Computed values

NH3 adsorbate on Mo(110)
functional: rev-vdW-DF2
change in zero-point vibrational energy (ZPVE) upon adsorption: 0.09 eV
Bader charge on the adsorbate (net): 0.06 e
ΔΦ_ads at an area of 1.12 nm² per adsorbate: -0.71 eV
wavenumber of the stiffest harmonic adsorbate mode: 3430 cm-1

CH3C(CH2)CH3 adsorbed on Ru(10-15)
functional: rev-vdW-DF2
change in zero-point vibrational energy (ZPVE) upon adsorption: -0.02 eV
Bader charge on the adsorbate (net): -0.22 e
ΔΦ_ads at an area of 1.35 nm² per adsorbate: -0.44 eV
wavenumber of the stiffest harmonic adsorbate mode: 3054 cm-1

NHNH adsorbate on Ir(211)
functional: rev-vdW-DF2
change in zero-point vibrational energy (ZPVE) upon adsorption: 0.09 eV
Bader charge on the adsorbate (net): -0.25 e
ΔΦ_ads at an area of 1.09 nm² per adsorbate: -0.94 eV
wavenumber of the stiffest harmonic adsorbate mode: 3339 cm-1